Computed values

We ran VASP (HSE06 single points, Freysoldt) on threefold-coordinated oxygen vacancy adjacent to Sn in 5 nm HfO2 on 2.6 nm SiO2 and found that its E_bind is 0.390 eV, its memory window is 1.92 V, its log₁₀(retention time/s) is 0.804 and its log₁₀(t_erase/s) is -1.47.